Computed values

| Crystal | System | Theory | Remark | ⁷¹Ga NMR quadrupolar coupling parameter C_Q [MHz] | Asymmetry parameter η of the electric field gradient tensor |
|---|---|---|---|---|---|
| InGaZnO4 in the amorphous state | Ga atom (bonded to 4 O; 3.60 Å from the defect) at an O vacancy holding two H (charge +2; as one H on metal and a hydroxyl; the missing O was bonded to 1 In, 1 Ga and 1 Zn; nearest metals Ga at 1.8 Å, In at 2.4 Å, Zn at 2.5 Å, Zn at 3.0 Å and Ga at 3.6 Å) | r²SCAN | such values missed their lab check; a learned potential made the glass | -15.4 | 0.76 |